DFT results

Ca2Mg3La intermetallic (P4/mmm, No. 123); r2SCAN meta-GGA; E_form: -0.1 eV/atom
RbKO (P42/mmc); GGA-PBEsol; electron effective mass m*: 0.36 m₀
ReRh2 intermetallic (Immm, No. 71); rev-vdW-DF2; E_form: -0.1 eV/atom
ZrWS2Te2 (P3m1, No. 156), under 4 GPa; r2SCAN+rVV10; D(E) averaged from about 0.2 eV below to about 0.2 eV above EF: 0.368 states/eV per atom